{"formula": "YScSe2O6F2", "sg": "Pm, no. 6", "xc": "OFR2", "remark": "doubtful", "effective mass of electrons [m_0]": 2.38}
{"formula": "CaInSiH", "sg": "P3m1, no. 156", "xc": "PBEsol", "remark": "doubtful: the gap is so narrow that the bands may be inverted", "effective mass of electrons [m_0]": 0.24}
{"formula": "BaLuCuSe3", "sg": "Cmcm, no. 63", "xc": "PBEsol", "effective mass of electrons [m_0]": 0.55}
{"formula": "KIrS2", "sg": "P3m1", "xc": "PBEsol", "effective mass of electrons [m_0]": 0.39}
{"formula": "Cd4HgS4Se", "sg": "R3m, no. 160", "xc": "r2SCAN", "effective mass of electrons [m_0]": 0.10}
{"formula": "YZn3N3", "sg": "P63/mmc", "xc": "r2SCAN", "effective mass of electrons [m_0]": 0.16}
{"formula": "In2Ga3P3As2", "sg": "R3m, no. 160", "xc": "r²SCAN+D3(BJ)-ATM+SOC", "effective mass of electrons [m_0]": 0.07}
{"formula": "HgAlTeI", "sg": "P3m1, no. 156", "xc": "WC", "remark": "doubtful", "effective mass of electrons [m_0]": 0.19}